Simulation summary

At the G0W0@r²SCAN level, Ca₂Ni (Pnma) (start: r²SCAN) shows a G0W0 electron lifetime at 2 eV of 3.7 fs, a G0W0 electron inelastic scattering length at 2 eV of 0.9 nm, a G0W0 hole lifetime at 2 eV of 2.5 fs, a G0W0 hole inelastic mean free path at 2 eV of 0.2 nm and a G0W0 electron inelastic scattering length at 5 eV of 0.2 nm.

According to isotropic Eliashberg theory in r²SCAN, Ti₅ZnB₄N (Pmmm) has a T_c (iso. Eliashberg, r2SCAN) of 0.0 K.

According to DFT (r2SCAN), Ca₂Zr₇O₁₆ (R-3) has a calculated energy band gap of 4.4 eV.

At the hybrid DFT (HSE06) level, LaZnSiH (P4/nmm) shows a formation enthalpy of -0.6 eV/atom.

At the DFT (r2SCAN) level, 4H-barium ruthenium trioxide (P6₃/mmc) shows an intermediate-to-maximum principal plasma frequency ratio of 1, a solar absorptivity of a planar surface of 73 %, a T_vis (daylight, 10 nm thick film) of 87 %, a localized surface plasmon resonance quality factor −ε_1/ε_2 at 633 nm of 0.00, an optical reflectance for 633 nm light of 14 % and a polarization contrast in reflectance at 633 nm of 19 points.

According to Boltzmann equation in r²SCAN, calcite-type chromium(III) borate (temperature: 300) (remark: without scattering by spins) has an average κ_L at room temperature (BTE, r2SCAN) of 48.99 W m⁻¹ K⁻¹, a r2SCAN BTE phonon thermal conductivity κ_ph in the direction of poorest heat conduction at room temperature of 45.49 W m⁻¹ K⁻¹ and a max-to-min anisotropy ratio of the phonon thermal conductivity at room temperature from r²SCAN BTE calculations of 1.12.

According to DFT (r2SCAN), MgAl2SiP4 (P-42m) has a formation enthalpy of -0.6 eV/atom.

According to DFT (r2SCAN), sillimanite (Al₂SiO₅) (Pnma) has a mean linear thermal expansion coefficient at room temperature within the full quasi-harmonic approximation (r2SCAN) of 3.0 ppm/K, a percentage of the positive CTE contribution offset by negative-Grüneisen modes at room temperature (r2SCAN) of 14 % and a κ_lat/α_linear (r2SCAN, 300 K) of 6.37 MW/m. When it is measured, the linear thermal expansion coefficient is 6 10⁻⁶/K (sillimanite, 298 to 1173 K).